DFT-PBEsol gives a monoclinic Sb4AsPS4(010) slab [Cm] (t_film = 7.9 Å) an average nearest-neighbor distance ⟨d_NN⟩ of 2.468 Å, a geometric slab thickness excluding atomic radii of 6.848 Å and a shortest interatomic distance d_min of 2.333 Å.
DFT-r2SCAN gives a tetragonal SnS2(110) slab [I-42d] (t_film = 7.8 Å) an average nearest-neighbor distance ⟨d_NN⟩ of 2.339 Å, a geometric slab thickness excluding atomic radii of 7.909 Å and a shortest interatomic distance d_min of 2.207 Å.
DFT-PBEsol gives the (010) surface of Cd2ZnS2Se [Imm2] (18.2 Å film) an average nearest-neighbor distance ⟨d_NN⟩ of 2.397 Å, a geometric slab thickness excluding atomic radii of 16.33 Å and a shortest interatomic distance d_min of 2.293 Å.
DFT-PBEsol gives a tetragonal ScAlN2(110) slab [P4/mmm] (t_film = 12.9 Å) an average nearest-neighbor distance ⟨d_NN⟩ of 2.089 Å, a geometric slab thickness excluding atomic radii of 10.84 Å and a shortest interatomic distance d_min of 1.982 Å.